First-principles data

Within hybrid DFT (HSE06), a N-for-O substitution next to interstitial F in monoclinic ZrO$_{2}$ (charge -1, spin 1/2, on the O site with 3 Zr at a mean 2.09 Å, about C1 symmetry, nucleus: Zr with 6 O at 2.08 to 2.32 Å, 1 N at 2.12 Å and 1 F at 2.28 Å, 2.12 Å from the atom with the most spin) (remark: this charge is never the stable one; the isotropic part is numerically unsure by about 3 MHz; the isotropic part lacks core polarization) is found to have a smallest-magnitude principal value of the ⁹¹Zr hyperfine tensor of -2.91 MHz, an intermediate-magnitude principal value of the ⁹¹Zr hyperfine tensor of -3.54 MHz and an A(⁹¹Zr) principal value (largest in magnitude) of -11.8 MHz.